{"compound": "decomposition of surface-bound HCN to surface-bound CN and hydrogen adatom on Ru(0001)", "method": "harmonic transition-state theory on RPBE//rev-vdW-DF2", "log10 of the forward rate coefficient in s⁻¹ at 200 °C": 7.7, "log10 of the forward rate coefficient in s⁻¹ at 300 °C": 8.7, "log10 of the forward rate coefficient in s⁻¹ at 400 °C": 9.5, "log10 of the site-normalized backward rate constant in s⁻¹ at unit coverages, 300 °C": 6.0, "log10 of the reactive sticking probability at 300 °C": 0.0}
{"compound": "MoO2(acac)* → MoO2* + acac* on Mo(111)", "system": "acac: acetylacetonate", "method": "harmonic transition-state theory on RPBE//rev-vdW-DF2", "remark": "an earlier saddle may be higher; no saddle, and the path may rise further", "log10 of the forward rate coefficient in s⁻¹ at 200 °C": 8.6, "log10 of the forward rate coefficient in s⁻¹ at 300 °C": 9.4, "log10 of the forward rate coefficient in s⁻¹ at 400 °C": 10.0, "log10 of the site-normalized backward rate constant in s⁻¹ at unit coverages, 300 °C": 3.0}
{"compound": "decomposition of surface-bound CCH2CHC to surface-bound CCHCHC and hydrogen adatom on Rh(211)", "method": "harmonic transition-state theory on r2SCAN+rVV10//rev-vdW-DF2", "remark": "the same calculation in rev-vdW-DF2 missed its lab check on barriers; the slab's lower magnetic state isn't used", "log10 of the forward rate coefficient in s⁻¹ at 200 °C": 8.1, "log10 of the forward rate coefficient in s⁻¹ at 300 °C": 9.0, "log10 of the forward rate coefficient in s⁻¹ at 400 °C": 9.6, "log10 of the site-normalized backward rate constant in s⁻¹ at unit coverages, 300 °C": 4.2}